Simulation summary

Task: estimate the ωB97M-V//r2SCAN+rVV10 result for the reaction Hf(NMe2)4 → HfC8H24N4(H)* (in which the surface's O-H bond parts, with what it took from the surface in brackets; Hf(NMe2)4 = tetrakis(dimethylamido)hafnium) at a full inhibitor layer of 1,2-ethanedithiol (bound by ethanedithiol + OH* → C2H5S2* + H2O; 3.3 per nm²) on OH-terminated amorphous HfO₂ (6.7 OH nm⁻²) (1.19 nm² cell) (remark: not checked against measurements; one patch of a glass that a learned potential made; other bonds change too).
Answer: final-state energy with products adsorbed, relative to reactants at infinite separation -1.32 eV